Calculated properties

delafossite YCuO₂ [R3̄m, no. 166] was studied in r2SCAN, where its ρ_calc equals 5.00 g/cm^3, its decomposition energy ΔEd (compound minus competing phases) equals 21 meV atom⁻¹ and its E_coh equals 6.02 eV/atom.
Within r2SCAN, Ba₂PdMoTe₄ [P1, no. 1] is found to have a ρ_calc of 6.08 g/cm^3, a decomposition energy ΔEd (compound minus competing phases) of 74 meV atom⁻¹, an E_coh of 4.02 eV/atom and a Fermi-level density of states of 0.17 per eV per atom.
Cu₂Be₂GeO₅ [R3̄m, no. 166] was studied in r2SCAN, where its ρ_calc equals 4.49 g/cm^3, its decomposition energy ΔEd (compound minus competing phases) equals 381 meV atom⁻¹, its E_coh equals 4.87 eV/atom and its Fermi-level density of states equals 0.21 per eV per atom.
BaGa₂TiO₆ [R3m, no. 160] was studied in r2SCAN, where its ρ_calc equals 5.94 g/cm^3, its decomposition energy ΔEd (compound minus competing phases) equals 21 meV atom⁻¹ and its E_coh equals 5.67 eV/atom.
Ta₂NbNiP₂S₂ [R3m, no. 160] was studied in PBEsol, where its ρ_calc equals 8.84 g/cm^3, its decomposition energy ΔEd (compound minus competing phases) equals 159 meV atom⁻¹ and its Fermi-level density of states equals 0.48 per eV per atom.
lithium hexafluorostannate [P4₂/mnm, no. 136] was studied in r2SCAN+U+rVV10, where its ρ_calc equals 4.14 g/cm^3.
Zn₂GeO₃ [Pna2₁, no. 33] was studied in r2SCAN, where its ρ_calc equals 5.13 g/cm^3, its decomposition energy ΔEd (compound minus competing phases) equals 53 meV atom⁻¹ and its E_coh equals 4.07 eV/atom.
NiHfS₃ [Cmcm, no. 63] was studied in r2SCAN+rVV10, where its ρ_calc equals 5.67 g/cm^3, its decomposition energy ΔEd (compound minus competing phases) equals 221 meV atom⁻¹ and its E_coh equals 5.23 eV/atom.
Within r2SCAN, HfWRu [I4/mmm, no. 139] is found to have a ρ_calc of 15.50 g/cm^3, a decomposition energy ΔEd (compound minus competing phases) of 185 meV atom⁻¹, an E_coh of 7.27 eV/atom and a Fermi-level density of states of 0.31 per eV per atom.
Within r2SCAN, Hf₃O₅ [Cc, no. 9] is found to have a ρ_calc of 10.37 g/cm^3, a decomposition energy ΔEd (compound minus competing phases) of 69 meV atom⁻¹, an E_coh of 7.66 eV/atom and a Fermi-level density of states of 0.08 per eV per atom.
Within r2SCAN+rVV10, Sb₁₄B₁₉N₁₉Te₁₄S₇ [P3, no. 143] is found to have a ρ_calc of 4.82 g/cm^3, a decomposition energy ΔEd (compound minus competing phases) of 14 meV atom⁻¹ and an E_coh of 5.01 eV/atom.
Within r2SCAN+rVV10, Au₂SnO₄ [Amm2, no. 38] is found to have a ρ_calc of 9.51 g/cm^3, a decomposition energy ΔEd (compound minus competing phases) of 80 meV atom⁻¹ and an E_coh of 4.05 eV/atom.
Li₂MnS₂ [I4/mmm, no. 139] was studied in r2SCAN+rVV10, where its ρ_calc equals 1.75 g/cm^3, its decomposition energy ΔEd (compound minus competing phases) equals 348 meV atom⁻¹ and its E_coh equals 3.57 eV/atom.
Mo₃MnIr₁₂ [P6̄m2, no. 187] was studied in r2SCAN, where its ρ_calc equals 19.21 g/cm^3, its decomposition energy ΔEd (compound minus competing phases) equals 4 meV atom⁻¹, its E_coh equals 6.93 eV/atom and its Fermi-level density of states equals 0.62 per eV per atom.
Within r2SCAN+U, Ni₅GeO₄(BO₃)₂ [P2₁/c, no. 14] is found to have a ρ_calc of 5.46 g/cm^3.
WSi₃ [I4/mmm, no. 139] was studied in r2SCAN, where its ρ_calc equals 7.70 g/cm^3, its decomposition energy ΔEd (compound minus competing phases) equals 303 meV atom⁻¹, its E_coh equals 5.42 eV/atom and its Fermi-level density of states equals 0.34 per eV per atom.